Computed values

According to PBEsol, the band of the bend of CH bonded to two C (the 4th highest in wavenumber of 6 such; 2 modes per cell) at the reacting site after the step O-H* + SiPh(OMe)3 → O-SiPh(OMe)2* + MeOH on a-SiO2 with 4.1 surface OH sites per nm² (supercell cross-section 1.5 nm²) (remark: such values missed their lab check in r2SCAN+rVV10; one small patch, and a learned potential made the glass; the product may have lower forms) has an intensity-weighted ⟨ν̃_harm⟩ of 982 cm-1.